Formula & Symmetry & Case & Method & Electron effective mass [electron masses] \\
\hline
trigonal Tl9Sb2AsS9 & P3m1 & biaxially strained by +1% in the (11-20) plane & revPBE & 0.61 \\
tetragonal LiBeBi & P4/nmm & - & DFT (PBE) & 0.33 \\